DFT results

[TPSS] B1 indium nitride, with the lattice vectors of ScN: calculated band gap = 0.62 eV [experiment: unstrained InN (phase not stated): band gap 0.7 eV (typical value)]